DFT results

## V_C near the interface of SiO2 on the polar faces of 4H-SiC, 5.8 Å inside 4H-SiC from interface 2, where its C face (000-1) meets SiO2, site bonded to 4 Si
r2SCAN results
remark: one site in one model; shallow levels aren't counted
stable charge with the Fermi level at the VBM of 4H-SiC: 2 e
stable charge with the Fermi level at the CBM of 4H-SiC: -2 e